Calculated properties

- Ti2IrAl5 (space group C222): rSCAN ΔHf -0.54 eV/atom
- monoclinic Li3Au3HF5 (space group Cm, monoclinic): hybrid DFT (HSE06) ΔHf -1.66 eV/atom
- tetragonal Sc4P3Se (space group I4/mmm, tetragonal): hybrid DFT (HSE06) (remark: doubtful: it includes the strain energy of another functional's geometry) ΔHf -1.79 eV/atom
- tetragonal CGe2Pb4Si (space group I-42m, tetragonal): hybrid DFT (HSE06) ΔHf 0.69 eV/atom
- trigonal Ba3HfTiSnO9 (space group P3m1, trigonal): DFT (PBEsol) ΔHf -2.99 eV/atom
- orthorhombic Ga3AlPBi3 (space group Pmm2, orthorhombic): r²SCAN+D3(BJ) (remark: doubtful: it includes the strain energy of another functional's geometry) ΔHf -0.09 eV/atom
- tetragonal Mn4Al3In (space group I4/mmm, tetragonal): DFT (r2SCAN) ΔHf -0.17 eV/atom
- trigonal Cd2HgZn3S6 (space group P3m1, trigonal): PET-MAD-S 1.6+D3(BJ) (machine-learned potential) ΔHf -0.83 eV/atom
- hexagonal SrAgAuAl3 (space group P63/mmc, hexagonal): MS-PBEl ΔHf -0.46 eV/atom
- LaMg6Al2 (space group P4/mmm): hybrid DFT (HSE06) (remark: doubtful: it includes the strain energy of another functional's geometry) ΔHf -0.17 eV/atom
- cubic Li3Au (space group Fm-3m, cubic): RPA@r²SCAN ΔHf -0.34 eV/atom
- tetragonal MgTaN2 (space group I41/amd, tetragonal): hybrid DFT (HSE06) ΔHf -1.16 eV/atom
- Ti2MoNbC4 (space group P4mm): DFT (r2SCAN) ΔHf -0.71 eV/atom
- trigonal LaAg2InO4 (space group P-3m1, trigonal): r²SCAN+D3(BJ)-ATM ΔHf -1.70 eV/atom
- cubic TiNb2V (space group F-43m, cubic): DFT (PBEsol) ΔHf 0.08 eV/atom
- orthorhombic BaAl2S2Se2 (space group Cccm, orthorhombic): PET-OMat-S+D3(BJ) (machine-learned potential) ΔHf -1.44 eV/atom